Computed values

CaIn8 (space group No. 139) by r²SCAN → heat of formation -0.16 eV per atom
ordered CdBr0.5Cl1.5 (space group No. 6) by r2SCAN+rVV10 → heat of formation -1.33 eV per atom
NbAgIn2 (space group P4/mmm) by r²SCAN → heat of formation -0.02 eV per atom
PbTe2 (space group No. 58) by r2SCAN+rVV10 → heat of formation -0.22 eV per atom